{"compound": "W/o-Hf0.5Zr0.5O2/W stack in short circuit ((001)-oriented Pca2_1 film, (110)-oriented metal)", "system": "8 cation planes thick, ordered alloy, bcc W strained to fit the film, abrupt single-domain model, polarization counted from cubic fluorite, with 1/2 O removed for each outermost cation at its top interface, polarized toward the top interface", "method": "LDA on r2SCAN+rVV10 geometries", "remark": "not checked against measurements", "change in electron barrier height at the top interface relative to the stoichiometric interface [eV]": -0.75}
{"compound": "a shorted capacitor of polar (Pca21) Hf0.5Zr0.5O2 (001) between Mo(110) electrodes", "system": "8 cation planes thick, ordered alloy, bcc Mo strained to fit the film, abrupt single-domain model, polarization counted from cubic fluorite, with Al in place of all the outermost cations and 1/2 O removed for each outermost cation at its top interface, polarized toward the top interface", "method": "RPBE on r2SCAN+rVV10 geometries", "remark": "not checked against measurements", "change in electron barrier height at the top interface relative to the stoichiometric interface [eV]": -0.39}